DFT results

| formula | symmetry | system | theory | result |
|---|---|---|---|---|
| Sr2Pd2Mg | C2/c, #15 | - | rev-vdW-DF2 | DOS near E_F (about ±0.2 eV) 0.428 states/eV per atom |
| lithium scandium tetrafluoride (LiScF4) | R-3m, #166 | under 2.5 GPa | AM05 | theoretical smallest direct gap 5.898 eV |
| Li2TaSbO6 | R3, #146 | under 6 GPa | WC | theoretical smallest direct gap 3.505 eV |
| ordered Sr0.5Ba0.5HfO3 | P4/mmm, #123 | - | PBEsol | C33 360.5 GPa; C44 87.34 GPa; Hill-averaged Poisson ratio 0.247; polycrystalline P-wave velocity 6.278 km/s; transverse wave speed c_T in a polycrystalline solid 3.640 km/s; Debye temperature derived from elastic moduli 498.6 K |
| Ag3Al | I4/mmm, #139 | - | PBEsol | E_form -0.10 eV atom⁻¹ |
| IrCoPtSi6 | P3m1, #156 | under 4.5 GPa | PBEsol | theoretical bandgap energy 0.00 eV |
| Ni3Pd3Sn2 | Pmm2, #25 | - | r2SCAN | DOS near E_F (about ±0.2 eV) 0.510 states/eV per atom |
| ordered Al0.5Ga0.5P0.75As0.25 | Pm, #6 | +0.8% [100] uniaxial strain | PET-OMAD-S (machine-learned potential) | energy difference ΔE with respect to the unstrained lattice 0.594 meV per atom; σ (uniaxial, tension positive) 1.136 GPa |